At the rev-vdW-DF2 level, an ordered monolayer of the sulfonic acid C18H38O3S (R-SO3H → RSO3* + ½ H2, R = octadecyl) on bare Ta(110) surface (3.72 molecules per nm², 2 per cell) (remark: this kind of calculation missed its lab check; such changes were mostly too negative) shows a ΔWF upon coating of -2.74 eV. According to harmonic transition-state theory on rev-vdW-DF2, the dissociation of adsorbed SiH$_3$Cl into adsorbed SiH$_3$ and Cl on the Br-covered, Si-terminated Mo$_3$Si(110) surface (7.4 Br nm⁻²) (1.35 nm² cell) (remark: this method missed its lab check on clean surfaces' barriers; the layer rearranges into a higher form than its reference, and a lower one may exist) has a log10 of the forward rate constant in s⁻¹ at 200 °C of -2.5, a log10 of the forward rate constant in s⁻¹ at 300 °C of -0.3, a log10 of the forward rate constant in s⁻¹ at 400 °C of 1.3 and a log10 of the unblocked reaction probability per gas-surface encounter at 300 °C (no blocking by the layer) of -13.2. According to HSE06-D3(BJ)//r2SCAN+rVV10, the etch step *SnF2 + HCl(g) → *SnF2-Cl + H (on 1 O) (HCl splitting its H-Cl bond) on fluorinated rutile SnO2(110), with 4.7 terminal F and 4.7 bridging F per nm² (at a site with one Sn that starts bonded to O at 2.02, O at 2.02, O at 2.03, O at 2.03, F at 2.08 and F at 2.08 Å, 1.29 nm² cell) (remark: sensitive to the slab's thickness) has a computed gap between the highest occupied and lowest unoccupied levels of the thin slab before reaction, including surface states of 3.25 eV, a vacuum-referenced highest occupied eigenvalue of the slab prior to the step of -10.97 eV, a LUMO level of the slab before the etch step (E$_{vac}$ = 0) of -7.72 eV, a computed transition-state bandgap of the thin slab with surface states of 2.10 eV and a computed energy gap E$_g$ of the thin slab with its surface states after reaction, before product desorption of 1.85 eV. According to r2SCAN molecular dynamics, the recoil ejection of Br from the surface of reconstructed amorphous InGaZnO$_4$ with OH, then OH replaced by Br at 0.9 per nm² (kick along the outward normal to the Br atom, which has 1 Br-In bond to the surface and is outermost, 1.16 nm² cell at 0 K, one trajectory after a recoil of 4.526 eV) (remark: a learned potential made the glass) has a potential energy change at 16.3 fs of 0.48 eV, a potential energy change at 32.8 fs of 1.17 eV, a potential energy change at 52.3 fs of 1.84 eV, a potential energy change at 73.3 fs of 2.35 eV, a potential energy change at 97.3 fs of 2.73 eV and a potential energy change at 122.8 fs of 2.96 eV. According to r2SCAN+rVV10, the reaction Se-Se + HBr → Se-Br + H-Se of one molecule with one Se-Se bond in glassy GeSe$_2$ (mean over 3 typical bonds) (remark: barely checked against measurements; a learned potential made the glass; probably about 0.2 eV too low, to judge by coupled cluster on molecules; many such bonds gave no path; at some sites the attacked bond doesn't fully break; at some sites it includes a lasting rearrangement of the glass) has a relative TS energy ΔE$_{TS}$ (w.r.t. the gas-phase reactant and guest-free glass) of 1.11 eV. At the RPBE//rev-vdW-DF2 level, the reaction Al(Me-amd)Cl* → AlCl* + Me-amd* on Al/Cu-terminated θ-CuAl2(101) (Me-amd: N,N'-dimethylacetamidinate) (remark: the surface itself rearranges; DFT didn't follow the whole path) shows a forward barrier E$_a$,fwd, referenced to the adsorbed reactant of 0.51 eV. At the RPBE//r2SCAN+rVV10 level, the etch step CCl4(g) → CCl3 (on 1 Ir) + Cl (on 1 Ir), where the CCl3 is held only through its Cl, with no bond from its C to the surface (CCl4 breaking its C-Cl bond) on clean IrO$_2$(110) surface (1.20 nm² cell) (remark: not checked against measurements; a far lower form of the product probably exists; its electronic state is in doubt) shows a reaction energy from the separated reactants to the product of -0.23 eV. At the TASK level, C_O with added H near the a-HfO$_2$/a-InGa$_3$Zn$_2$O$_8$ interface (6.8 Å into the amorphous InGa3Zn2O8 from interface 2) (remark: one site in one model; one charge is only metastable; the glass itself may hold the carrier; includes a wider rearrangement of the stack; an unsure charge correction; the same calculation in HSE06 missed its lab check) shows an ε(+3/+2) − E$_{VBM}$, a-InGa$_3$Zn$_2$O$_8$ of 2.99 eV. According to HSE06 hybrid DFT, a substitutional tantalum impurity at the zirconium site (TaZr) in monoclinic zirconia (charge 0, spin 1/2, about C1 symmetry, nucleus: O with 1 Ta at 2.15 Å and 3 Zr at 2.18 to 2.29 Å, 2.15 Å from the atom with the most spin) has a ¹⁷O A-tensor eigenvalue of smallest magnitude of 5.30 MHz, an intermediate-magnitude principal value of the ¹⁷O hyperfine tensor of 6.09 MHz, a principal component of A(¹⁷O) with the largest absolute value of -6.47 MHz and a core-polarisation term of the isotropic ¹⁷O HFCC of 1.74 MHz. At the rev-vdW-DF2 level, the band of the symmetric C-H stretch of CH3 bonded to Si (3 modes per cell) at the reacting site before the step Cl* + SiMe3* → SiMe3Cl (earlier: SiMe3Cl dissociates at its bond to Cl) on bare Ir(111) (1.0 nm² cell) shows an average interatomic distance in the bonds that stretch of 1.105 Å. At the rev-vdW-DF2 level, the band of the O-H stretch of weakly hydrogen-bonded OH bonded to Si (the 3rd highest in wavenumber of 3 such; one mode per cell) at the reacting site after the step O-H* + HfCp2Cl2 → O-Hf(C5H5)2Cl* + HCl on low-cristobalite SiO$_2$(101) (single-silanol coverage: 4.9 nm⁻²) (1.6 nm² cell) (remark: not checked against measurements; the product may have lower forms) shows an infrared band strength per cell for out-of-plane polarisation of 98 km/mol. At the HSE06 hybrid DFT level, a substitutional fluorine impurity at the carbon site adjacent to a substitutional germanium impurity at the silicon site (FC–GeSi) in 4H-silicon carbide (4H polytype, charge 0, spin 1/2, on the hexagonal site of Si and the quasi-cubic site of C, about C1 symmetry, nucleus: F with 1 Si at 1.65 Å, part of the defect, 2.27 Å from the atom with the most spin) shows a local spin population from Voronoi analysis of 0.018 electrons, a s-projected spin magnetization within the atom's PAW sphere of 0.001 electrons and a N$_p$↑ − N$_p$↓ in the atom's PAW sphere of 0.005 electrons.